[r²SCAN+rVV10] yttrium tritelluride in Cmcm, #63: ħω_p,max − ħω_p,min = 6.81 eV